Calculated properties

Ba₃Fe₂GeO₉ in P3̄m1, No. 164; SevenNet-l3i5 (machine-learned potential); G_VRH 43.45 GPa; VRH Young's modulus 116.1 GPa; single-crystal elastic constant C11 202.9 GPa; single-crystal elastic constant C12 87.96 GPa; single-crystal elastic constant C13 66.69 GPa; single-crystal elastic constant C33 215.8 GPa
ordered SnS₀.₆₂₅Se₀.₁₂₅Te₀.₂₅ in P2/m, No. 10; MACE-MPA-0 (machine-learned potential); G_VRH 18.77 GPa; VRH Young's modulus 48.78 GPa; VRH Poisson's ratio 0.300; polycrystalline longitudinal elastic wave velocity vl 3.461 km s⁻¹; polycrystalline transverse sound velocity 1.851 km s⁻¹; Debye characteristic temperature from elastic data 204.2 K
GaBi₄Se₇ in P3̄m1, No. 164; GFN1-xTB (tight binding); G_VRH 15.01 GPa; VRH Young's modulus 40.79 GPa; single-crystal elastic constant C11 79.51 GPa; single-crystal elastic constant C12 35.18 GPa; single-crystal elastic constant C13 38.72 GPa; single-crystal elastic constant C33 55.32 GPa
Hf₂NbGa in Cmcm, No. 63, in the unit cell of Hf₂NbAl; PET-OMat-S (machine-learned potential); G_VRH 42.68 GPa; VRH Young's modulus 114.0 GPa; VRH Poisson's ratio 0.335; polycrystalline longitudinal elastic wave velocity vl 3.947 km s⁻¹; polycrystalline transverse sound velocity 1.965 km s⁻¹; Debye characteristic temperature from elastic data 243.8 K
Fe₄IrNiGe₂ in P4̄m2, No. 115; MACE-MPA-0 (machine-learned potential) (remark: doubtful: it relaxed to a cell whose proportions differ from the given one's by over 8%); G_VRH 52.91 GPa; VRH Young's modulus 145.0 GPa; single-crystal elastic constant C11 288.6 GPa; single-crystal elastic constant C12 97.36 GPa; single-crystal elastic constant C13 171.8 GPa; single-crystal elastic constant C33 219.4 GPa
W₄IrRhAl₆ in P3̄m1, No. 164; PET-OMAD-S (machine-learned potential); G_VRH 135.8 GPa; VRH Young's modulus 335.6 GPa; single-crystal elastic constant C11 398.7 GPa; single-crystal elastic constant C12 86.85 GPa; single-crystal elastic constant C13 129.7 GPa; single-crystal elastic constant C33 418.4 GPa
Ag₆CdAl in P4/mmm, No. 123; PET-OMat-S (machine-learned potential); G_VRH 21.59 GPa; VRH Young's modulus 59.74 GPa; single-crystal elastic constant C11 95.76 GPa; single-crystal elastic constant C12 81.30 GPa; single-crystal elastic constant C13 78.32 GPa; single-crystal elastic constant C33 100.3 GPa
Zr4MnPd3 in P4/mmm; PET-OMat-S (machine-learned potential); G_VRH 25.99 GPa; VRH Young's modulus 73.24 GPa; single-crystal elastic constant C11 154.2 GPa; single-crystal elastic constant C12 112.8 GPa; single-crystal elastic constant C13 130.4 GPa; single-crystal elastic constant C33 166.4 GPa